First-principles data

Formula; Space group; Theory; r2SCAN electronic dielectric constant
Hg₂GeSe₄; I4̄; r2SCAN; 9.42
NaGaTe₂; I4/mcm; r2SCAN; 8.06
Cu3PSe2S2; Pmn21; r2SCAN; 10.15
Zn₂Al₂S₅; P2₁; r2SCAN; 4.83